Simulation summary

orthorhombic Al3Ta5 (Cmmm) by mBEEF => density of states N(E) averaged over approximately E_F ± 0.4 eV 0.607 states/eV per atom
rhombohedral As2Cs3Na3 (R-3m), silicon substituting for arsenic, 1 in 8 by r2SCAN meta-GGA (remark: doubtful: the cell's symmetry or starting geometry may have kept it from a lower structure) => average bond length at the dopant site (3 nearest neighbors) 2.952 Å